DFT results

When Nb2Co2GaAs (I-42d) is calculated with MACE-MPA-0 (machine-learned potential), the volume is 15.8 Å³ per atom.
We ran MS0 on Au₅Nb (Cmmm, orthorhombic) (+2% biaxial strain in the (001) plane) and found that its volume is 17.1 Å³ per atom.
When NbZn2Sn (P4/mmm) is calculated with MS-B86bl, the theoretical band gap is 0.00 eV.
When zinc telluride (ZnTe) (R3m, rhombohedral) is calculated with PET-MAD-S 1.6+D3(BJ) (machine-learned potential), the bulk modulus is 49 GPa. Measurements on ZnTe (F-43m) find a bulk modulus of 50.9 GPa.
We ran PBEsol on PbGe₃ (P-4m2, tetragonal) and found that its lowest optical phonon at the zone centre (negative if imaginary) is 47.03 cm⁻¹.
We ran PBEsol on Ba6MgAu (I4/mmm) (remark: without LO-TO splitting) and found that its highest zone-center phonon is 179 cm⁻¹.
When HfMg₂GeO₆ (R3, rhombohedral) (+3.6% uniaxial strain along [0001]) is calculated with MN12-SX, the theoretical smallest direct gap is 5.718 eV.
We ran HSEsol on Rb2LaLuTe4 (P2/m) and found that its theoretical band gap is 2.03 eV.
When Lu₂Si₂S₇ (C2/m, monoclinic) is calculated with PBEsol, the bulk modulus is 58 GPa.
We ran PBEsol on CuPtPS₂ (Cmc2₁, orthorhombic) and found that its bulk modulus is 136 GPa.
We ran PBEsol on corundum-type diindium trioxide (R-3c, rhombohedral) (-4.5% uniaxial strain along [1-100]) (remark: doubtful) and found that its hole mass (harmonic mean over directions) is 1.339 m_e.
When AlNaSiTe₄ (I-4, tetragonal) is calculated with PBEsol, the electron effective mass is 2.37 electron masses.
We ran r2SCAN on Na₂BaGeSSe₃ (Cm, monoclinic) and found that its electron effective mass is 0.50 electron masses.
We ran r²SCAN+D3(BJ) on C₂H₄FNS (P-1, triclinic) (remark: doubtful) and found that its lattice constant a is 5.032 Å and its lattice constant c is 7.446 Å.
When Pb₂Cd₂SbPAs₂ (P1, triclinic) is calculated with PBEsol, the formation energy is 0.11 eV per atom.
When LaBaO2Br (I4mm) is calculated with RS-DDH, the theoretical band gap is 5.19 eV.
We ran HISS+SOC on Nb2SSeTe2 (P3m1) (+1% biaxial strain in the (0001) plane, other dimensions held) and found that its density of states within about 0.4 eV of the Fermi level is 0.464 states/eV per atom.
We ran r2SCAN on ZnHgSeTe (Cc, monoclinic) and found that its volume is 28.7 Å³ per atom.
We ran r2SCAN on Ga₂ReMnNd₂ (P-4m2, tetragonal) and found that its magnetic moment is 1.69 μB per atom.
When AlCo₆Rh (P-6m2, hexagonal) is calculated with optB86b-vdW, the density of states within about 0.2 eV of the Fermi level is 1.307 states/eV per atom, the spin polarisation near the Fermi level is -51.27 % and the largest spin moment on one atom is 1.451 μB.
We ran MACE-MPA-0 (machine-learned potential) on IrFeNb₂ (P4/mmm, tetragonal) (remark: without LO-TO splitting) and found that its highest zone-center phonon is 201 cm⁻¹.
When ordered Mg₀.₅Cd₀.₅Se (P-4m2, tetragonal) is calculated with AFQMC, the cohesive energy is 3.076 eV/atom.
When Co₃CuRu₃ (R3m, rhombohedral) is calculated with MACE-MPA-0 (machine-learned potential), the elastic constant C44 is 93.23 GPa, the Poisson's ratio (Hill average) is 0.296, the longitudinal speed of sound in a polycrystal is 6.024 km/s, the transverse speed of sound in a polycrystal is 3.245 km/s and the elastic Debye temperature is 463.9 K.
We ran HSE06+D3 on SnPt4S3Se7 (P3m1) and found that its volume is 21.1 Å³ per atom.
When ordered Hf₀.₂₅Zr₀.₇₅N (C2/m, monoclinic) (+1.5% uniaxial strain along [100]) is calculated with r2SCAN, the lattice constant a is 10.88 Å, the lattice constant b is 3.212 Å, the lattice constant c is 5.581 Å, the density is 8.787 g/cm³, the mean distance to the nearest neighbour is 2.261 Å and the shortest distance from N to its first shell of neighbours is 2.235 Å.
We ran WC on ScInAl2N4 (P4/mmm) and found that its theoretical smallest direct gap is 2.057 eV.
When VTi₅C₆ (C2/m, monoclinic) is calculated with SevenNet-0 (machine-learned potential), the shear modulus (Hill average) is 145.9 GPa, the Young's modulus (Hill average) is 374.2 GPa, the Poisson's ratio (Hill average) is 0.282, the longitudinal speed of sound in a polycrystal is 9.776 km/s, the transverse speed of sound in a polycrystal is 5.387 km/s and the elastic Debye temperature is 830.5 K.
We ran HSE06 on Bi2RuAlO6 (R-3) and found that its largest spin moment on one atom is 0.766 μB.
We ran PBEsol on Zn₃HgS₃Te (R3m, rhombohedral) (+0.8% biaxial strain in the (0001) plane) and found that its energy relative to the unstrained cell is 0.861 meV/atom and its mean in-plane stress, positive in tension is 0.867 GPa.
When Sn₅CuCo₄ (P4/mmm, tetragonal) is calculated with PBEsol, the magnetic moment is 0.23 μB per atom.
When Al₂NP (R3m, rhombohedral) (+1.6% biaxial strain in the (10-10) plane) is calculated with r²SCAN+D3(BJ), the reflectance at 589 nm is 22.34 %, the refractive index at 589 nm is 2.790, the extinction coefficient at 589 nm is 0.076, the refractive index at 193 nm is 2.393 and the extinction coefficient at 193 nm is 2.534.
When GdKTe₂ (R-3m, rhombohedral) (+1.5% uniaxial strain along [1-100], other dimensions held) is calculated with SevenNet-0 (machine-learned potential), the energy relative to the unstrained cell is 1.086 meV/atom and the uniaxial stress, positive in tension is 0.632 GPa.